First-principles data

Crystal  Symmetry  System  Method  Remark  Result
Ca$_{2}$Cl$_{3}$O$_{2}$  #12  uniaxial strain ε = -1% along [100]  MACE-MPA-0 (machine-learned potential)  doubtful: it relaxed to a cell whose proportions differ from the given one's by over 8%  V/N 22.4 Å³/atom
BiFe$_{2}$O$_{8}$Sb  #71  +2.4% strain along [100], no Poisson relaxation  HSE  -  minimum optical phonon frequency ω$_{min}$ at the Γ point (imaginary modes negative) 84.20 cm^-1
CaMgBiCl  R-3m  -  r2SCAN+D4  -  electron band mass 0.34 mₑ
ordered Sn$_{0.5}$Ge$_{0.5}$Se$_{2}$  #12  (100)-plane biaxial strain: +1.5%, cell clamped out of plane  PET-OMAD-S+D3(BJ) (machine-learned potential)  doubtful: it relaxed to a cell whose proportions differ from the given one's by over 8%  minimum optical phonon frequency ω$_{min}$ at the Γ point (imaginary modes negative) 62.83 cm^-1